Computed values

compound	space group	system	functional	result
Sr3LaFe4Zn4As8	P4mm	double counting: fixed, bands: r2scan, kelvin: 600	r2SCAN+DMFT at 600 K with a fixed double counting	magnetic-ion character at the poorer band edge in DMFT, set to 0 if gapless or if a wide band determines the gap 0.00 %
tetragonal zinc manganese oxide ZnMnO2	I-42d	-	r2SCAN+U	mean atomic volume 12.5 Å³ per atom
monoclinic tin molybdenum oxide SnMo2O6	P21/c	-	r2SCAN+U+rVV10	maximum atomic magnetic moment μ_max 1.17 Bohr magnetons; spontaneous magnetization 0.00 T; energy of the lowest non-ferromagnetic order relative to the ferromagnetic state -3 meV per magnetic atom
orthorhombic Mn2B	Fddd	-	DFT (r2SCAN)	bulk modulus B 222 GPa